First-principles data

[DFT-r2SCAN] Zr₃AlC₂ MAX phase, neutral Al monovacancy: change in total supercell magnetisation on introducing a vacancy = 0.00 μ_B
[DFT-r2SCAN] Mn₃Pt₇Au₂ in C222₁: G = 70 GPa, elastic modulus (E) = 188 GPa